Simulation summary

| crystal | case | theory | remark | mean H-O ICOHP (added H bonded to 1 O) [eV] | mean H-O bond order ICOBI (added H bonded to 1 O) |
|---|---|---|---|---|---|
| hydroxylated monoclinic HfO2(-111) (2.3 terminal + 2.3 bridging OH nm⁻²) after adsorbing 3.1 HF nm⁻² | 1.31 nm² cell | r²SCAN+rVV10 | from a provisional projection | -8.98 | 0.71 |